{"formula": "Ir2Rh", "sg": "P4/mmm", "case": "neutral Ir-on-Rh antisite, 54-atom cell", "xc": "PBEsol", "density of states within about 0.4 eV of the Fermi level [states/eV per atom]": 1.028}